ordered MgS0.75Te0.25 (P3m1, no. 156) / r²SCAN (remark: without LO-TO splitting) / highest zone-center phonon frequency: 398 cm⁻¹
ordered Ga0.75Al0.25N (Pmc21, no. 26), uniaxial [100] strain of -1.5% / GGA-PBE / longest distance from N to its first shell of neighbours: 1.987 Å / mean transverse strain: 0.345 %
PdCdSb3 (palladium cadmium antimonide) (I4mm, no. 107) / rVV10 (remark: doubtful) / density of states within about 0.2 eV of the Fermi level: 0.488 states/eV per atom
cubic BN, external pressure of 3 GPa / r2SCAN+D3(BJ) / calculated band gap: 5.02 eV [measured: BN (cubic (zincblende), F-43m) at ambient pressure: band gap = 6.0 eV (indirect)]
WMoS3Se (P3m1), +2% biaxial strain in the (0001) plane / rev-vdW-DF2 / hole mass (harmonic mean over directions): 0.627 m_e
ordered In0.75Ga0.25Sb (P-43m, no. 215) / PET-OMat-S (machine-learned potential) / Vickers hardness (empirical estimate): 2.822 GPa / longitudinal speed of sound in a polycrystal: 3.392 km/s / transverse speed of sound in a polycrystal: 1.867 km/s / elastic Debye temperature: 189.6 K
CdHgSTe (P3m1), +0.5% uniaxial strain along [0001] / PBEsol+D3 / volume: 28.9 Å³ per atom
MnCoPdFe intermetallic (P4mm, no. 99) / GGA-PBE / density of states within about 0.2 eV of the Fermi level: 0.912 states/eV per atom / mean Fermi velocity: 2.198 10⁵ m/s / spin polarisation near the Fermi level: -52.10 % / largest spin moment on one atom: 3.418 μB
CdZn2Te3 (cadmium zinc telluride) (I-4m2, no. 119), +4.5% shear, axes [001] and [110] / GGA-PBE (remark: without LO-TO splitting) / highest zone-center phonon frequency: 176 cm⁻¹
Nb3ZrO8 (Cmmm) / r²SCAN / formation energy: -2.87 eV per atom
CuInW2O8 (copper indium tungsten oxide) (P2, no. 3), +2% uniaxial deformation along [001], cell otherwise fixed / r²SCAN (remark: doubtful) / hole mass (harmonic mean over directions): 2.846 m_e
ordered NbAs0.5P0.5 (Pc, no. 7), (001) in-plane biaxial strain of -1.5% / GGA-PBEsol / longest distance from As to its first shell of neighbours: 2.604 Å / strain normal to the (001) plane: 1.607 %
FeCoB2 (iron cobalt boride) (Pmn21, no. 31) / DFT-LDA / net magnetic moment: 0.26 μB per atom
β-TaRu / DFT-LDA (remark: doubtful: the cell is unstable against strain in DFT) / elastic constant C11: 174.4 GPa / elastic constant C12: 338.3 GPa / elastic constant C44: 89.25 GPa
AgInSe2 (silver indium selenide) (R-3m, no. 166), uniaxial [1-100] strain of +2.4% / PBEsol+D3 / density of states within about 0.2 eV of the Fermi level: 0.354 states/eV per atom / mean Fermi velocity: 4.795 10⁵ m/s
HfSiC2 (P3m1, no. 156) / GGA-PBEsol / formation energy: -0.06 eV per atom
wurtzite AlSb (P63mc, no. 186) / PW91 / elastic constant C33: 107.0 GPa / elastic constant C44: 23.29 GPa
TaSbO5 (I4mm, no. 107) / WC / formation energy: -1.77 eV per atom
PtAg3 (Pm-3m) / r²SCAN / mean Fermi velocity: 9.489 10⁵ m/s
ordered InP0.5As0.5 (P3m1, no. 156) / PET-OMat-S (machine-learned potential) / volume: 28.0 Å³ per atom
SrZrNi2Sb2 (R3m) / BLYP / density of states within about 0.2 eV of the Fermi level: 0.221 states/eV per atom
ordered Y3Sc0.5Al0.5N4 (C2/m, no. 12), uniaxial [001] strain of -3% / SevenNet-0 (machine-learned potential) / energy relative to the unstrained cell: 7.895 meV/atom / uniaxial stress, positive in tension: -6.253 GPa
rhombohedral BiFeO3, +2.25% biaxial strain in (0001), no Poisson relaxation / r²SCAN / mean distance to the nearest neighbour: 2.020 Å / shortest distance from Bi to its first shell of neighbours: 2.257 Å / longest distance from Bi to its first shell of neighbours: 2.591 Å
SbTaF8 (C2/m, no. 12) / PBE+D3(BJ) / formation energy: -2.64 eV per atom